## amorphous multicomponent oxide with In, Ga and Zn cations in a mole ratio of 5:1:6, interstitial H (charge +1)
r2SCAN results
remark: not checked against measurements; a learned potential made the glass; with the core hole its sign may differ; some sites aren't minima in HSE06; some sites include a lasting rearrangement of the glass
initial-state O 1s ΔBE scatter (1σ) among 30 sites, each averaged over O within 4 Å of the defect excluding hydroxyl O, relative to the same atoms without the defect: 0.07 eV